DFT results

Task: estimate the GW (G₀W₀@r2SCAN) result for monoclinic BrClH2K4 in P2/m (under 8 GPa).
Answer: calculated band gap 7.31 eV

Q: What does HSE12s give for orthorhombic AgCd3 in Cmmm?
A: The calculated band gap is 0.00 eV.

Experimentally, unstrained ZnSe (F-43m) has a band gap of 2.6 eV (0 K).
Q: What does HSE06 hybrid DFT give for ZnSe in Fm-3m (+3% biaxial strain in the (001) plane, other dimensions held)?
A: The calculated band gap is 0.00 eV.

Task: estimate the PBEsol0 result for rhombohedral Ba2O6SbY in R-3.
Answer: calculated band gap 6.43 eV

Task: estimate the r2SCAN0+SOC result for rhombohedral AlLuO6Y2 in R-3 (+1% (10-10) biaxial strain).
Answer: calculated band gap 6.97 eV

Q: What does HSE06 hybrid DFT give for orthorhombic Cu2K2SSe in Amm2?
A: The calculated band gap is 2.59 eV.

Task: estimate the HSE06 hybrid DFT result for tetragonal As4BeMgSi2 in I-4.
Answer: calculated band gap 1.78 eV

Task: estimate the DFT (PBEsol) result for tetragonal As6GaIn5 in P-4m2 (keeping the In5GaP6 lattice).
Answer: calculated band gap 0.22 eV